First-principles data

Crystal; System; Theory; Remark; Result
amorphous In-Ga oxide (In:Ga = 1:5); O atom (bonded to 1 In and 2 Ga at 1.81 to 2.16 Å), defect-free, quenched sample 1; LAK on r²SCAN geometries; "such values missed their lab check; a learned potential made the glass"; quadrupole coupling C_Q of ¹⁷O 5.95 MHz
amorphous Ga-Zn oxide (Ga:Zn = 2:1); O atom (bonded to 3 Ga at 1.86 to 1.92 Å) (the 2nd highest in coupling of 3 such), defect-free, quenched sample 1; HSE06 on r²SCAN geometries; "such values missed their lab check; a learned potential made the glass"; quadrupole coupling C_Q of ¹⁷O 6.33 MHz
a-In–Ga–Zn–O with cation ratio In:Ga:Zn = 2:1:1; O atom (bonded to 3 In at 2.13 to 2.28 Å), quenched structure 7, no defects; LAK on r²SCAN geometries; "such values missed their lab check; a learned potential made the glass"; quadrupole coupling C_Q of ¹⁷O 4.36 MHz
low-density amorphous InGaZnO4 (5.53 g/cm³); "O atom (bonded to 2 Ga and 1 Zn; 2.65 Å from the defect) at an O vacancy (charge 0; the missing O was bonded to 2 In and 1 Ga; nearest metals Ga at 1.2 Å, In at 1.8 Å, In at 2.6 Å, Ga at 3.3 Å and Zn at 3.6 Å)"; r2SCAN; "such values missed their lab check; a learned potential made the glass"; "quadrupole coupling C_Q of ¹⁷O 5.11 MHz; field-gradient asymmetry η 0.59"